Simulation summary

## Mg5PdIn (P4/mmm, #123)
HISS results
elastic constant C33: 75.06 GPa
elastic constant C44: 38.64 GPa
Poisson's ratio (Hill average): 0.244
longitudinal speed of sound in a polycrystal: 4.920 km/s
transverse speed of sound in a polycrystal: 2.862 km/s
elastic Debye temperature: 340.6 K

## LiIn3Sb2Te2 (P-4m2)
DFT-PBEsol results
elastic constant C33: 39.59 GPa
elastic constant C44: 16.65 GPa
Poisson's ratio (Hill average): 0.305
longitudinal speed of sound in a polycrystal: 3.147 km/s
transverse speed of sound in a polycrystal: 1.666 km/s
elastic Debye temperature: 172.1 K